{"compound": "elementary step HCHO* → HCO* + H* over Mo(110) in the presence of 1.7 adsorbed PhEt molecules per nm²", "system": "1.75 nm² cell, PhEt: ethylbenzene", "method": "RPBE//rev-vdW-DF2", "remark": "the search may have missed a lower arrangement of the layer", "activation barrier from the adsorbed reactant [eV]": 0.48, "reverse activation barrier from the separately adsorbed products [eV]": 0.94}